Computed values

Formula, Symmetry, Theory, Result, experimental value
RaNbO3, Pm-3m, DFT-r2SCAN, density 8.56 g/cm³; energy above competing phases -14 meV/atom; cohesive energy 6.30 eV/atom; states at Fermi level 0.26 per eV per atom, -
Bi4Te, "Cm, no. 8", r2SCAN+rVV10, density 9.13 g/cm³; energy above competing phases 32 meV/atom; cohesive energy 2.58 eV/atom; states at Fermi level 0.072 per eV per atom, -
RaCdSiS4, "Ama2, no. 40", r2SCAN+rVV10, density 4.36 g/cm³; energy above competing phases 1 meV/atom; cohesive energy 4.21 eV/atom, -
Cu2AuTaTe4, "Pma2, no. 28", r2SCAN+rVV10, density 7.81 g/cm³; energy above competing phases -2 meV/atom; cohesive energy 4.07 eV/atom, -
half-Heusler YAuSn, F-43m, DFT-r2SCAN, density 8.95 g/cm³; energy above competing phases -176 meV/atom; cohesive energy 4.56 eV/atom, -
Ni2RuAl3, "P-3m1, no. 164", DFT-r2SCAN, density 6.76 g/cm³; energy above competing phases 54 meV/atom; cohesive energy 5.08 eV/atom; states at Fermi level 0.50 per eV per atom, -
BiIrSe3, Pnma, r2SCAN+rVV10, density 9.22 g/cm³; energy above competing phases 15 meV/atom; cohesive energy 4.05 eV/atom, -
Sc2TcCu, "Fm-3m, no. 225", r2SCAN+rVV10, density 6.30 g/cm³; energy above competing phases 24 meV/atom; cohesive energy 5.04 eV/atom; states at Fermi level 0.47 per eV per atom, -
Sc8O7N, "Fm-3m, no. 225", DFT-r2SCAN, density 4.57 g/cm³; energy above competing phases 59 meV/atom; cohesive energy 6.60 eV/atom; states at Fermi level 0.35 per eV per atom, -
YBiO3, "P4/nmm, no. 129", r2SCAN+rVV10, density 7.42 g/cm³; energy above competing phases 53 meV/atom; cohesive energy 5.69 eV/atom, -
GeSeS, "P-3m1, no. 164", DFT-r2SCAN, density 2.46 g/cm³, GeSeS (α): density 4 g/cm³
CsPdTe, "Pnma, no. 62", DFT-PBEsol, density 5.79 g/cm³; energy above competing phases 15 meV/atom; states at Fermi level 0.30 per eV per atom, -